First-principles data

We ran DFT (LDA) on a 4-layer stack of H-MoTe2 in AbA CaC AcA CbC stacking (stacking listed bottom to top, anions in uppercase) (remark: not checked against measurements; the LDA lacks long-range dispersion) and found that its binding energy per interface between layers is 14.25 meV/Å².